DFT results

When a neutral O vacancy in Br4 O1 Rb1 V1 (space group C2, #5) (28-atom supercell, referenced to the pure elements) is calculated with r2SCAN+D3(BJ)-ATM, the energy of formation is 2.14 eV.
When a neutral S vacancy in H2 S2 Sr1 (space group P-3m1, #164) (45-atom supercell, referenced to the pure elements) is calculated with r2SCAN+rVV10, the energy of formation is 2.42 eV.
We ran r2SCAN on a neutral Cd vacancy in intermetallic Zr5CdPb3 (space group P63/mcm, #193) (36-atom supercell, referenced to the pure elements) and found that its energy of formation is 0.69 eV.
We ran SCAN+rVV10 on a neutral Al-on-P antisite (next to 3 Al and 1 Ga) in Ga2Al2NP3 (space group R3m) (32-atom cell, from the pure elements) (remark: doubtful: it includes the strain energy of another functional's geometry) and found that its energy of formation is 3.90 eV.
When a neutral N interstitial in U2N2S (space group P-3m1) (30-atom cell, from the pure elements) is calculated with r2SCAN, the energy of formation is 0.58 eV.
When a neutral Ti-on-Pd antisite in TiRh2Pd (space group P4/mmm) (32-atom cell, from the pure elements) is calculated with r2SCAN, the energy of formation is -0.85 eV.
When a neutral Sn antisite on the Pb site (site 1 of 2) in Pb3SnS4 (lead tin sulfide) (space group Pmn21, #31) (32-atom supercell, referenced to the pure elements) is calculated with PBEsol, the energy of formation is 0.21 eV.
When a neutral Mg vacancy in intermetallic MgIr3 (space group I4/mmm, #139) (supercell of 32 atoms, under iridium-rich conditions) is calculated with PET-OMat-S (machine-learned potential), the energy of formation is 1.80 eV.
We ran PBEsol on a neutral Ir vacancy in intermetallic ScFeIrRh (space group F-43m, #216) (32-atom supercell, referenced to the pure elements) and found that its energy of formation is 1.09 eV.
When a neutral Au vacancy (site 2 of 3) in Sr2Au4CuSi3 (strontium gold copper silicide) (space group P-4m2, #115) (30-atom supercell, referenced to the pure elements) is calculated with MS0 (remark: doubtful: it includes the strain energy of another functional's geometry), the energy of formation is 1.44 eV.
When a neutral Mg vacancy in intermetallic MgPd4Zn3 (space group P4/mmm, #123) (32-atom supercell, referenced to the pure elements) is calculated with HSE06 (remark: doubtful: it includes the strain energy of another functional's geometry), the energy of formation is 2.13 eV.
We ran AM05 on a neutral Y vacancy in Na2YScSe4 (sodium yttrium scandium selenide) (space group P2/m, #10) (32-atom supercell, referenced to the pure elements) (remark: doubtful: it includes the strain energy of another functional's geometry) and found that its energy of formation is 8.07 eV.
We ran LDA on a neutral O vacancy in C1 N1 O2 Sc4 (space group I4/mmm, #139) (40-atom supercell, referenced to the pure elements) (remark: doubtful: it includes the strain energy of another functional's geometry) and found that its energy of formation is 7.22 eV.
We ran MACE-MPA-0+D3(BJ) (machine-learned potential) on a neutral Bi self-interstitial in intermetallic Cs2SrMgBi2 (space group P-4m2, #115) (24-atom supercell, referenced to the pure elements) and found that its energy of formation is 0.43 eV.
We ran r2SCAN+rVV10 on a neutral Te vacancy (next to 1 V and 2 Zr) in a sheet of ZrVTe4 (36-atom cell, from the pure elements) (remark: doubtful: it includes the strain energy of another functional's geometry) and found that its energy of formation is 1.63 eV.
When a neutral Te antisite on the Mo site (site 1 of 4) in Mo4 S4 Se3 Te1 (space group Cm, #8) (24-atom supercell, referenced to the pure elements) is calculated with LDA (remark: doubtful: it includes the strain energy of another functional's geometry), the energy of formation is 5.66 eV.
When a neutral O interstitial in TiSi2NbC4 (space group P3m1) (32-atom cell, from the pure elements) is calculated with r2SCAN, the energy of formation is -1.69 eV.
We ran PBEsol on a neutral Ru vacancy in RuAsO4 (space group I41md) (24-atom cell, from the pure elements) and found that its energy of formation is 3.12 eV.
When a neutral N vacancy (site 1 of 3) in Sc3In2Al3N8 (scandium indium aluminum nitride) (space group P2/m, #10) (32-atom supercell, referenced to the pure elements) is calculated with PET-OMat-S+D3(BJ) (machine-learned potential), the energy of formation is 4.52 eV.
When a neutral In vacancy (13-fold site) in intermetallic Zr4MoIn3 (space group P4/mmm, #123) (32-atom supercell, referenced to the pure elements) is calculated with PBEsol, the energy of formation is 1.81 eV.
We ran r2SCAN on a neutral Ti-on-Si antisite in Ti3SiO8 (space group P2/m) (48-atom cell, from the pure elements) and found that its energy of formation is -1.63 eV.
When a neutral Cr vacancy in CeCr4Mn3O12 (cerium chromium manganese oxide) (space group Im-3, #204) (40-atom supercell, referenced to the pure elements) is calculated with r2SCAN (remark: not the ground state; doubtful: it includes the strain energy of another functional's geometry), the energy of formation is 5.00 eV.
We ran HSE06 on a neutral Zn vacancy (site 3 of 3) in ScZn3InO6 (scandium zinc indium oxide) (space group R3m, #160) (33-atom supercell, referenced to the pure elements) (remark: doubtful: it includes the strain energy of another functional's geometry) and found that its energy of formation is 6.84 eV.
When a neutral Se vacancy (site 2 of 3) in Y6ZnSe5 (yttrium zinc selenide) (space group C2/m, #12) (36-atom supercell, referenced to the pure elements) is calculated with HSE06 (remark: doubtful: it includes the strain energy of another functional's geometry), the energy of formation is 4.48 eV.
We ran r2SCAN on neutral interstitial C in Ge1 Sb4 Zn3 (space group I-42m, #121) (32-atom supercell, referenced to the pure elements) and found that its energy of formation is 2.94 eV.
We ran HSE06 on a neutral Sn antisite on the Rh site (site 3 of 3) in intermetallic Rh4Sn5 (space group Fmmm, #69) (supercell of 36 atoms, under rhodium-rich conditions) (remark: doubtful: it includes the strain energy of another functional's geometry) and found that its energy of formation is 3.30 eV.
When a neutral Cr vacancy in CrNi2 (space group I4/mmm) (27-atom cell, Ni-rich) is calculated with PBEsol, the energy of formation is 1.98 eV.
We ran HSE06 on a neutral Rh vacancy (4-fold site) in Rh5NiS8 (space group I-4m2) (28-atom cell, from the pure elements) (remark: doubtful: it includes the strain energy of another functional's geometry) and found that its energy of formation is 1.60 eV.
We ran r2SCAN+SOC on a neutral Zr antisite on the Zn site (site 1 of 4) in intermetallic HfZr3Zn8 (space group P3m1, #156) (36-atom supercell, referenced to the pure elements) and found that its energy of formation is 0.66 eV.
When a neutral Li vacancy in RbLiCrO4 (rubidium lithium chromium oxide) (space group P31c, #159) (42-atom supercell, referenced to the pure elements) is calculated with r2SCAN, the energy of formation is 5.83 eV.
When a neutral Mg vacancy (9-fold site) in Mg8Pd2Sn3 (space group Cmmm) (26-atom cell, from the pure elements) is calculated with LDA, the energy of formation is 0.71 eV.
When a neutral Sb antisite on the Bi site (site 2 of 4) in Bi4 Sb2 Se3 Te6 (space group P3m1, #156) (45-atom supercell, referenced to the pure elements) is calculated with r2SCAN (remark: doubtful: it includes the strain energy of another functional's geometry), the energy of formation is 0.33 eV.